Relaxed structures from a DFT study of the etch step *Hf + *OH + HF(g) → *Hf-F + H2O(g) (HF turning OH into H2O) on aminated monoclinic HfO2(001), with 3.8 bridging NH2 and 3.8 bridging OH per nm²

They can include metastable forms and reference structures, such as a clean host or a free molecule. Learned potentials proposed many of the starting structures, and made any amorphous part.

A slab (FH23Hf32N8O63), relaxed in r2SCAN+rVV10 with the first 40 atoms held:
127
Lattice="10.179 0 0 0 10.3684 0 0 0 25" pbc="T T F"
H 9.373 1.047 6
H 4.284 1.05 6.001
H 4.287 6.232 6
H 9.374 6.232 6.001
H 3.098 2.048 6.49
H 8.188 2.046 6.488
H 3.101 7.231 6.486
H 8.187 7.23 6.488
N 3.767 1.36 6.815
N 8.857 1.359 6.814
N 3.769 6.543 6.813
N 8.856 6.543 6.814
O 4.429 3.962 7.258
O 9.518 3.962 7.258
O 4.428 9.146 7.258
O 9.518 9.146 7.258
H 0.518 0.019 7.366
H 5.608 0.019 7.365
H 0.519 5.203 7.365
H 5.607 5.203 7.37
O 1.145 0.739 7.639
O 6.234 0.739 7.64
O 1.146 5.925 7.638
O 6.234 5.923 7.642
Hf 2.993 4.974 8.156
Hf 8.082 4.974 8.157
Hf 2.992 10.159 8.157
Hf 8.082 10.158 8.157
Hf 5.071 2.413 8.383
Hf 10.161 2.412 8.382
Hf 5.071 7.597 8.383
Hf 10.16 7.596 8.383
O 1.775 3.385 8.637
O 6.864 3.384 8.637
O 1.775 8.568 8.637
O 6.864 8.569 8.637
O 3.574 1.24 9.471
O 8.664 1.239 9.47
O 3.574 6.424 9.47
O 8.663 6.423 9.471
O 4.038 3.897 9.777
O 9.128 3.897 9.776
O 4.038 9.081 9.774
O 9.127 9.081 9.775
O 0.785 1.687 10.325
O 5.874 1.687 10.323
O 0.785 6.87 10.323
O 5.872 6.872 10.326
Hf 2.464 2.775 10.658
Hf 7.553 2.776 10.657
Hf 2.464 7.96 10.656
Hf 7.552 7.96 10.656
Hf 4.698 0.225 11.109
Hf 9.787 0.224 11.11
Hf 4.697 5.408 11.111
Hf 9.787 5.409 11.11
O 1.317 4.294 11.375
O 6.408 4.298 11.372
O 1.318 9.481 11.37
O 6.406 9.479 11.373
O 3.127 1.333 12.05
O 8.218 1.335 12.047
O 3.129 6.519 12.046
O 8.217 6.518 12.048
O 3.623 3.84 12.339
O 8.716 3.842 12.335
O 3.625 9.027 12.331
O 8.711 9.025 12.333
O 0.345 0.88 13.008
O 5.437 0.879 13.003
O 0.345 6.064 13.007
O 5.433 6.062 13.011
Hf 2.054 4.945 13.271
Hf 7.144 4.95 13.271
Hf 2.056 10.134 13.27
Hf 7.147 10.137 13.268
Hf 4.286 2.393 13.729
Hf 9.388 2.408 13.723
Hf 4.292 7.593 13.72
Hf 9.368 7.583 13.723
O 0.89 3.48 14.048
O 5.977 3.473 14.036
O 0.874 8.668 14.038
O 5.975 8.669 14.048
O 2.701 1.271 14.62
O 7.809 1.28 14.614
O 2.709 6.464 14.609
O 7.789 6.464 14.615
O 3.191 3.935 14.918
O 8.276 3.937 14.906
O 3.177 9.116 14.899
O 8.267 9.129 14.909
O 4.981 1.792 15.729
O 4.967 7.003 15.747
O 10.06 6.971 15.734
O 10.072 1.797 15.761
Hf 1.691 2.766 16.023
Hf 6.76 2.76 15.982
Hf 1.692 7.911 15.955
Hf 6.76 7.959 15.999
Hf 3.72 0.22 16.244
Hf 8.833 0.239 16.223
Hf 3.765 5.396 16.229
Hf 8.831 5.397 16.231
F 0.439 9.534 16.588
O 0.508 4.447 16.718
O 5.624 4.456 16.687
O 5.576 9.618 16.748
H 1.131 5.164 17.003
H 6.241 5.173 16.993
H 6.199 10.335 17.031
O 7.399 1.223 17.134
O 2.325 6.416 17.13
O 7.408 6.429 17.145
O 2.423 1.329 17.175
N 8.059 3.822 17.563
N 2.992 3.886 17.597
N 2.825 9.046 17.553
N 8.097 9.034 17.572
H 8.731 3.137 17.89
H 3.608 3.16 17.94
H 8.74 8.313 17.878
H 3.416 8.376 18.03
H 2.233 9.488 18.246
H 7.536 4.123 18.377
H 2.466 4.225 18.393
H 7.58 9.329 18.392
